compound, symmetry, case, functional, remark, result
α-cristobalite SiO2(101) with 4.9 single silanols per nm², -, "band of the torsion of OH bonded to Si (one mode per cell) at the reacting site before the step O-HfCl3* + H2Se → O-HfCl2(SeH)* + HCl (earlier: HfCl4 binds at O-H and loses Cl as HCl), 1.6 nm² cell", rev-vdW-DF2, such values missed their lab check in r2SCAN+rVV10, harmonic wavenumber 501 cm-1
CHNH2* → CNH2* + H* on NiAl(100), -, -, non-spin-polarized r²SCAN+rVV10//rev-vdW-DF2, the same calculation in rev-vdW-DF2 missed its lab check; these minima needn't be the lowest, "forward barrier height from the neighboring reactant-side minimum to the saddle point 1.477 eV; reverse reaction barrier, E_b,rev, from the minimum reached by downhill relaxation from the TS to the product side 0.723 eV"
clean Ru(0001) surface, -, "band of the rock of CH2 bonded to O and Ru (mixed with the twist of CH2 bonded to O and Ru; one mode per cell) at the reacting site after the step OMe* → H2C=O* + H* (earlier: OMe is adsorbed alone), 1.0 nm² supercell", rev-vdW-DF2, such values missed their lab check in r2SCAN+rVV10; the product may have lower forms, harmonic wavenumber 623 cm-1
the gas-phase ligand exchange MoCp2Cl2 + AlH3 → MoHCpCl2 + AlH2Cp, -, -, ωB97M-V//ωB97X-D3(BJ), not checked against measurements, H(TS) − ΣH(isolated starting reactants) at 298 K for step 1 of 2 on the singlet path 83.1 kJ/mol
"slab model of the cubic HfO2 (111) surface (Fm-3m, free-standing, 5 cation layers)", -, H2O coverage of 4 per 44 Å² on each side, r²SCAN+rVV10, "not checked against measurements; the film left that phase as it relaxed, and what it became depends on the search", mean cation–O bond length for 3-coordinate O at the surface 2.06 Å; average Bader charge on surface O atoms bonded to 3 cations -1.28 e; mean cation–O bond length for 4-coordinate O at the surface 2.24 Å; average Bader charge on surface O atoms bonded to 4 cations -1.33 e; average M–OH bond length for surface OH coordinated to 1 cation 2.10 Å; average Bader charge of surface OH bonded to 1 cation -0.70 e
the reaction Ni(dmap)* → Ni(CH3N(CH3)CH2C(CH3)O)* + H* on Al-terminated Ni2Al3(10-11), -, dmap: 1-dimethylamino-2-propoxide, optB88-vdW//rev-vdW-DF2, this method puts whole depositions too far uphill, reaction energy at infinite separation of the adsorbed species 0.37 eV
monoclinic ZrO2, P21/c, "interstitial C, net spin 0 μB at charge +4 and 1 μB at charge +3, in a metastable form at charge +4", r2SCAN, one charge is never the lowest (negative U); this method missed its lab check, (4+/3+) transition level above the valence band 2.01 eV; (4+/3+) transition level below the conduction band 2.14 eV
"OH/H-terminated GaN(10-10) (one OH on each top-layer Ga, one H on each top-layer N)", -, "surface O atom (bonded to H, and to Si of the adsorbate; accepting an H bond from N, donating an H bond to O; 0.9 Å above the adsorbate-free surface's top heavy atom) beside reacted SiMe3Cl (split into C3H10OSi (with OH from the slab, with no bond to the surface) and Cl (on Ga)), surface concentration Γ = 1.01 nm⁻²", r²SCAN on r²SCAN+rVV10 geometries, other products may be lower, Bader atomic charge q(O) in the electronic ground state -1.52 e; Bader charge of O with the core hole (hole charge included) -0.92 e